Calculated properties

[LDA] lithium oxide (Pn-3m): lowest zone-centre optic mode frequency (negative when imaginary) = -123.1 cm⁻¹
[r²SCAN] Ba2SrSn3O9 (Cmmm) (remark: doubtful): directional harmonic mean hole mass ⟨1/mh*⟩⁻¹ = 1.041 m_0